Simulation summary

Ge2SiC (#156), (11-20) slab, d_slab = 7.1 Å / PET-OMat-S (machine-learned potential) / surface formation energy 0.66 J/m^2
TiVGe2Si2 (#5), (100) slab, d_slab = 8.3 Å / PBEsol / surface formation energy 1.80 J/m^2
Ti3CN2 (#164), (10-10) slab, d_slab = 10.4 Å / PET-MAD-S 1.6 (machine-learned potential) / surface formation energy 3.44 J/m^2
CaMg2Bi2 (#164), (11-20) slab, d_slab = 4.7 Å / PBE / surface formation energy 0.49 J/m^2
RuAl2Co (#225), (110) slab, d_slab = 8.2 Å / PBEsol / surface formation energy 2.56 J/m^2
ZrTiSi2 (#31), (100) slab, d_slab = 7.5 Å / SevenNet-0 (machine-learned potential) / surface formation energy 1.79 J/m^2
NbCrN (#129), (100) slab, d_slab = 4.5 Å / vdW-DF-cx (remark: doubtful) / surface formation energy 3.67 J/m^2
ZrSi2-type hafnium disilicide, (001) slab, d_slab = 9.1 Å / PET-OMat-S (machine-learned potential) / surface formation energy 1.52 J/m^2